DFT results

| formula | symmetry | case | observed | theory | remark | result |
|---|---|---|---|---|---|---|
| FeF3 | I41/amd | - | FeF3 (D0_12, R-3c): density 3.52 g/cm³ | r2SCAN+U | - | D_calc 3.39 g cm⁻³; formation energy with respect to competing phases 156 meV per atom |
| BBiMnY2 | Cmmm, no. 65 | - | - | r2SCAN+rVV10 | the magnetic order is undecided | net magnetization 0.00 Bohr magnetons per atom |
| O5TiV2 | Cmcm, no. 63 | - | - | r2SCAN+U | - | formation energy per atom -2.81 eV/atom |
| CuO3Ru | P-1, no. 2 | - | - | r2SCAN meta-GGA | - | D_calc 6.73 g cm⁻³; formation energy with respect to competing phases 45 meV per atom; cohesive energy 4.72 eV/atom; DOS at EF 0.26 per eV per atom |
| Ag2HfO5Ti | P1, no. 1 | - | - | r2SCAN meta-GGA | - | average volume per atom 13.5 Å³ per atom |
| Rb3K4Mg8Ga8(NO)F48·H2O | P1, no. 1 | - | - | r2SCAN meta-GGA | - | G 34 GPa; Young's modulus 83 GPa |
| BNiO4Pb | Pnma, no. 62 | double counting: following, bands: pbesol, kelvin: 600 | - | PBEsol+DMFT at 600 K | - | magnetic-ion contribution to the states at the poorer edge of that gap 39 % |
| AlSbZr | P4/nmm, no. 129 | - | - | r2SCAN+rVV10 | - | net magnetization 0.00 Bohr magnetons per atom |